Q: What does r²SCAN+rVV10 give for C20H14BN [P21]?
A: The effective electron mass in the b direction is 6.6 m₀ and the me* (2° from [100]) is 6.7 m₀.

Q: What does r²SCAN+rVV10 give for C2H8N5O3P [P21/c]?
A: The effective electron mass in the b direction is 3.3 m₀, the electron effective mass at 2° from the c axis is 4.9 m₀ and the electron effective mass m* along a direction tilted 2° from the reciprocal axis a* is 19 m₀.

Q: What does r²SCAN+rVV10 give for C12H20N2O2 [C2/c]?
A: The electron effective mass m* along a direction tilted 2° from the reciprocal axis a* is 11 m₀, the electron effective mass at 2° from the c axis is 19 m₀ and the effective electron mass in the b direction is 44 m₀.

Q: What does r²SCAN+rVV10 give for C19H13N [C2/c]?
A: The me* (2° from [100]) is 1.5 m₀ and the me* at 2° from the ab-plane normal is 8.1 m₀.